First-principles data

At the r2SCAN level, M'-O₄TaY shows an electron DOS mass m_de of 3.0 m_e, an effective DOS N_c (T = 300 K) of 1.3e+20 cm^-3, an E_CB2 − E_CB1 of 0.12 eV, a hole eff. mass of 2.4 m_e, a density-of-states mass m_d* for holes of 2.4 m_e and a VB effective density of states at room temperature of 9.5e+19 cm^-3.
According to r2SCAN+U, Cl₆MnNaV [P3̄1c] has an electron DOS mass m_de of 2.4 m_e, an effective DOS N_c (T = 300 K) of 9.6e+19 cm^-3, a splitting between the lowest CB and the next like-spin CB of 0.00 eV, an energy of the opposite-spin conduction band minimum above the CBM of 1.32 eV, a hole eff. mass of 5.4 m_e and a density-of-states mass m_d* for holes of 4.1 m_e.
According to r2SCAN, Li₃Np₂PuSe₆ [C2/m] has an electron DOS mass m_de of 9.1 m_e, an effective DOS N_c (T = 300 K) of 6.9e+20 cm^-3, a splitting between the lowest CB and the next like-spin CB of 0.01 eV, an energy of the opposite-spin conduction band minimum above the CBM of 0.81 eV, a hole eff. mass of 1.0 m_e and a density-of-states mass m_d* for holes of 1.9 m_e.
At the r2SCAN level, pyrochlore In₂O₇Pt₂ shows an electron DOS mass m_de of 1.1 m_e, an effective DOS N_c (T = 300 K) of 2.8e+19 cm^-3, an E_CB2 − E_CB1 of 0.00 eV, a hole eff. mass of 2.9 m_e, a density-of-states mass m_d* for holes of 5.4 m_e and a VB effective density of states at room temperature of 3.2e+20 cm^-3.
According to r2SCAN+rVV10, ordered Ba₀.₂Ca₀.₈Se [C2/m] has an electron DOS mass m_de of 0.74 m_e, an effective DOS N_c (T = 300 K) of 1.6e+19 cm^-3, an E_CB2 − E_CB1 of 1.11 eV, a hole eff. mass of 0.80 m_e, a density-of-states mass m_d* for holes of 1.2 m_e and a VB effective density of states at room temperature of 3.5e+19 cm^-3.
According to r2SCAN, Li₃S₆Sc₂Ti [C2/m] has an electron DOS mass m_de of 1.8 m_e, an effective DOS N_c (T = 300 K) of 5.9e+19 cm^-3, a splitting between the lowest CB and the next like-spin CB of 0.15 eV, a hole eff. mass of 3.5 m_e, a density-of-states mass m_d* for holes of 9.9 m_e and a VB effective density of states at room temperature of 7.8e+20 cm^-3.
At the r2SCAN+rVV10 level, BeCl₄InRb [P2₁/m] shows an electron DOS mass m_de of 2.4 m_e, an effective DOS N_c (T = 300 K) of 9.3e+19 cm^-3, an E_CB2 − E_CB1 of 0.33 eV, a hole eff. mass of 1.9 m_e, a density-of-states mass m_d* for holes of 6.5 m_e and a VB effective density of states at room temperature of 4.2e+20 cm^-3.
According to r2SCAN, CeN₄ThTi [Cmcm] has an electron DOS mass m_de of 2.1 m_e, an effective DOS N_c (T = 300 K) of 7.5e+19 cm^-3, an E_CB2 − E_CB1 of 0.00 eV, a hole eff. mass of 0.38 m_e, a density-of-states mass m_d* for holes of 0.95 m_e and a VB effective density of states at room temperature of 2.3e+19 cm^-3.
At the r2SCAN+U level, Mn₄O₁₃Sr₇ [P2₁/c] shows an electron DOS mass m_de of 8.0 m_e, an effective DOS N_c (T = 300 K) of 5.7e+20 cm^-3, a splitting between the lowest CB and the next like-spin CB of 0.00 eV, a hole eff. mass of 38 m_e, a density-of-states mass m_d* for holes of 16 m_e and a VB effective density of states at room temperature of 1.7e+21 cm^-3.
At the r2SCAN level, Al₂BiS₄ [P4/nnc] shows an electron DOS mass m_de of 6.4 m_e, an effective DOS N_c (T = 300 K) of 4.1e+20 cm^-3, an E_CB2 − E_CB1 of 0.00 eV, a hole eff. mass of 1.3 m_e, a density-of-states mass m_d* for holes of 2.2 m_e and a VB effective density of states at room temperature of 8.4e+19 cm^-3.
According to r2SCAN+U, CrF₆Sr [C2/m] has an electron DOS mass m_de of 6.7 m_e, an effective DOS N_c (T = 300 K) of 4.4e+20 cm^-3, a splitting between the lowest CB and the next like-spin CB of 2.54 eV, an energy of the opposite-spin conduction band minimum above the CBM of 1.52 eV, a hole eff. mass of 5.4 m_e and a density-of-states mass m_d* for holes of 3.6 m_e.
At the r2SCAN+U level, Ge₂MnO₆Zn [P2₁/c] shows an electron DOS mass m_de of 0.35 m_e, an effective DOS N_c (T = 300 K) of 5.1e+18 cm^-3, a splitting between the lowest CB and the next like-spin CB of 1.76 eV, a hole eff. mass of 19 m_e, a density-of-states mass m_d* for holes of 15 m_e and a VB effective density of states at room temperature of 1.5e+21 cm^-3.
At the r2SCAN+U level, CrTa2O6 [P21/c] shows an electron DOS mass m_de of 2.8 m_e, an effective DOS N_c (T = 300 K) of 1.2e+20 cm^-3, a splitting between the lowest CB and the next like-spin CB of 0.03 eV, a hole eff. mass of 2.1 m_e, a density-of-states mass m_d* for holes of 4.6 m_e and a VB effective density of states at room temperature of 2.5e+20 cm^-3.
At the r2SCAN+U+rVV10 level, Cl₆CoRbY [C2] shows an electron DOS mass m_de of 13 m_e, an effective DOS N_c (T = 300 K) of 1.2e+21 cm^-3, a splitting between the lowest CB and the next like-spin CB of 0.60 eV, an energy of the opposite-spin conduction band minimum above the CBM of 1.58 eV, a hole eff. mass of 9.3 m_e and a density-of-states mass m_d* for holes of 6.7 m_e.
At the r2SCAN level, CsAuC2 [P4/mmm] shows an electron DOS mass m_de of 0.85 m_e, an effective DOS N_c (T = 300 K) of 2e+19 cm^-3, an E_CB2 − E_CB1 of 0.00 eV, a hole eff. mass of 0.69 m_e, a density-of-states mass m_d* for holes of 4.9 m_e and a VB effective density of states at room temperature of 2.7e+20 cm^-3.
According to r2SCAN, HfO₈PbV₂ [P3̄m1] has an electron DOS mass m_de of 5.7 m_e, an effective DOS N_c (T = 300 K) of 3.5e+20 cm^-3, an E_CB2 − E_CB1 of 0.00 eV, a hole eff. mass of 1.9 m_e, a density-of-states mass m_d* for holes of 5.9 m_e and a VB effective density of states at room temperature of 3.6e+20 cm^-3.
According to r2SCAN+rVV10, ordered Rb₀.₂₅K₀.₂₅Na₀.₅Br [P2/m] has an electron DOS mass m_de of 0.36 m_e, an effective DOS N_c (T = 300 K) of 5.4e+18 cm^-3, an E_CB2 − E_CB1 of 1.38 eV, a hole eff. mass of 3.3 m_e, a density-of-states mass m_d* for holes of 4.3 m_e and a VB effective density of states at room temperature of 2.2e+20 cm^-3.
At the r2SCAN level, Ac₂O₈PuTl [P2/m] shows an electron DOS mass m_de of 9.8 m_e, an effective DOS N_c (T = 300 K) of 7.7e+20 cm^-3, a splitting between the lowest CB and the next like-spin CB of 0.11 eV, a hole eff. mass of 5.8 m_e, a density-of-states mass m_d* for holes of 4.4 m_e and a VB effective density of states at room temperature of 2.3e+20 cm^-3.
At the r2SCAN level, Rb3TlOs2O8 [P-3m1] shows an electron DOS mass m_de of 8.9 m_e, an effective DOS N_c (T = 300 K) of 6.7e+20 cm^-3, a splitting between the lowest CB and the next like-spin CB of 0.01 eV, a hole eff. mass of 28 m_e, a density-of-states mass m_d* for holes of 18 m_e and a VB effective density of states at room temperature of 1.9e+21 cm^-3.
According to r2SCAN, N₃PPu₃ [R3̄] has an electron DOS mass m_de of 1.4 m_e, an effective DOS N_c (T = 300 K) of 4.4e+19 cm^-3, a splitting between the lowest CB and the next like-spin CB of 0.17 eV, an energy of the opposite-spin conduction band minimum above the CBM of 0.78 eV, a hole eff. mass of 4.5 m_e and a density-of-states mass m_d* for holes of 2.4 m_e.
At the r2SCAN level, In6MoO12 [R-3] shows an electron DOS mass m_de of 7.5 m_e, an effective DOS N_c (T = 300 K) of 5.2e+20 cm^-3, an E_CB2 − E_CB1 of 0.08 eV, a hole eff. mass of 6.9 m_e, a density-of-states mass m_d* for holes of 10 m_e and a VB effective density of states at room temperature of 8.3e+20 cm^-3.
At the r2SCAN level, AlAsO4 [P3121] shows an electron DOS mass m_de of 0.50 m_e, an effective DOS N_c (T = 300 K) of 8.9e+18 cm^-3, an E_CB2 − E_CB1 of 1.13 eV, a hole eff. mass of 9.3 m_e, a density-of-states mass m_d* for holes of 16 m_e and a VB effective density of states at room temperature of 1.5e+21 cm^-3.
According to r2SCAN, AlCuO₈S₂ [C2/m] has an electron DOS mass m_de of 0.65 m_e, an effective DOS N_c (T = 300 K) of 1.3e+19 cm^-3, an E_CB2 − E_CB1 of 2.20 eV, a hole eff. mass of 18 m_e, a density-of-states mass m_d* for holes of 20 m_e and a VB effective density of states at room temperature of 2.3e+21 cm^-3.
At the r2SCAN level, Br₂F₄KSb [P4₂/m] shows an electron DOS mass m_de of 1.1 m_e, an effective DOS N_c (T = 300 K) of 3.1e+19 cm^-3, an E_CB2 − E_CB1 of 0.00 eV, a hole eff. mass of 4.0 m_e, a density-of-states mass m_d* for holes of 7.7 m_e and a VB effective density of states at room temperature of 5.4e+20 cm^-3.